1. V_O with NH added, near the amorphous HfO2/amorphous In2O3 interface, 0.0 Å into the a-HfO2 from interface 1: HISS (remark: one site in one model; the glass itself may hold the carrier; the passivant doesn't stay bonded at the defect; the defect moves or rebonds away from this site; its depth differs with its charge; the same calculation in HSE06 missed its lab check) +5/0 trap level above the valence band edge of amorphous In2O3 2.19 eV